Q: What does r2SCAN give for Nb3Ru (Pm-3n)?
A: The maximum phonon energy is 37 meV.

Q: What does PBEsol with spin–orbit coupling give for Hf2PdSb3 (P-4m2)?
A: The maximum phonon energy is 24 meV.